Simulation summary

Formula & Symmetry & Case & Method & Remark & Computed occupied-unoccupied gap [eV] \\
\hline
PdTe2 & Pa-3 & neutral Pd vacancy, 24-atom cell & HSE06 & - & 0.000 \\
γ-indium monoselenide & - & chlorine-for-selenium substitution (site 1 of 2), substitution level 1/14 & LDA & - & 0.000 \\
titanium trisulfide & P2_1/m, #11 & nitrogen-for-sulfur substitution (site 2 of 3), substitution level 1/24 & LDA & doubtful: the moment doesn't fit the electron count, so bands are partly filled on this k-mesh & 0.000 \\
ordered AlP0.8As0.2 & R3m, #160 & neutral phosphorus vacancy defect (site 1 of 4), 30-atom supercell & LDA & - & 0.000 \\
ordered GaTe0.5Se0.5 & R3m, #160 & arsenic-for-selenium substitution, 25% As-doped, at a (0001) biaxial strain of -0.5% (ordered structure's axes) & PBE+D3(BJ) & - & 0.000 \\
C & - & N substituting for C in a sheet, under +1.5% of biaxial strain in its plane, 3.12% N & PBEsol & doubtful: the moment doesn't fit the electron count, so bands are partly filled on this k-mesh & 0.000 \\
SnSi2Ge3 & P3m1, #156 & boron-for-silicon substitution (site 1 of 2), 5.56% B doping & r2SCAN+rVV10 & - & 0.000 \\
ordered Ge0.25Si0.75 & P2_1/m, #11 & neutral hydrogen in an interstitial position, 32-atom supercell & PBEsol & - & 0.000 \\
Sn3SeTe2 & P-3m1, #164 & chlorine-for-selenium substitution, substitution level 1/4 & PBEsol & - & 0.000 \\
cobalt gallate & Fd-3m, #227 & - & PBEsol & - & 0.451 \\
MgZn3Te4 & I-42m & neutral Zn interstitial, 32-atom cell & HSE06@PBE & - & 0.715 \\
chalcopyrite zinc germanium arsenide & I-42d, #122 & phosphorus-for-arsenic substitution, substitution level 1/16 & LDA & doubtful: the k-points may have missed a band edge, or a crossing of bands & 0.095 \\
InGa4Sb5 & Cm & Al substituting for Ga (site 2 of 4), 1 in 12 & PBEsol & - & 0.041 \\
MoSeTe & P-6m2, #187 & arsenic-for-selenium substitution, 25% As doping & HSE06 & - & 0.000 \\
ordered CdSe0.5Te0.5 & Pmn2_1, #31 & bismuth-for-tellurium substitution, 25% Bi doping & LDA & - & 0.000 \\
ordered In0.75Ga0.25Te0.5Se0.5 & P3m1, #156 & - & PBE+D3(BJ) & - & 0.131 \\